According to optB88-vdW//r²SCAN+rVV10, the reaction CoCp(CO)2 → Co(C5H5)(CO)* + CO* (CoCp(CO)2 = dicarbonyl(cyclopentadienyl)cobalt) on pristine Ru(0001) (1.01 nm² supercell) (remark: not checked against measurements) has an E(adsorbed products) − E(separated reactants) of -3.60 eV.